DFT results

| Formula | Symmetry | Case | Method | Remark | Result |
|---|---|---|---|---|---|
| NbVN2 (niobium vanadium nitride) | #25 | -1% uniaxial strain along [100] | PBEsol | - | mean atomic volume 9.5 A^3/atom |
| Cd2SeTe | #160 | - | SevenNet-0 (machine-learned potential) | - | elastic-constant Debye temperature T_D 138.7 K |
| intermetallic AuCu3Sn4 | #10 | +3% uniaxial strain along [100], other dimensions held | SevenNet-l3i5 (machine-learned potential) | - | E_strain 6.161 meV per atom; axial stress under uniaxial loading (tensile positive) 3.080 GPa |
| intermetallic LaIr3 | #166 | at 12 GPa | PBEsol | - | density of states N(E) averaged over approximately E_F ± 0.4 eV 0.852 states/eV per atom |
| BaSr2Hf3O9 (barium strontium hafnium oxide) | #123 | - | PBEsol | - | mean atomic volume 13.9 A^3/atom |
| intermetallic ZrNiAl | #189 | - | PBEsol | - | mean atomic volume 15.6 A^3/atom |
| GaAlAs2 (gallium aluminum arsenide) | #164 | - | optB88-vdW | without LO-TO splitting | highest optical phonon frequency at Γ 221 1/cm |
| Sc2InAlN4 (scandium indium aluminum nitride) | #8 | - | PBE | - | K_0 193 GPa |